Calculated properties

Crystal & Functional & Remark & Thermochemical threshold energy at 0 K [eV] \\
\hline
gas-phase electron-impact dissociative ionization WOS + e⁻ → O⁺ + WS + 2e⁻ & ωB97M-V//ωB97X-D3(BJ) & not checked against measurements; a ground state's spin is unsure; spin-contaminated & 20.63 \\
gas-phase dissociative ionization e⁻ + Mo(CO)5(PMe3) → Mo(CO)4(PMe3) + CO⁺ + 2 e⁻ & ωB97M-V//ωB97X-D3(BJ) & not checked against measurements & 15.84 \\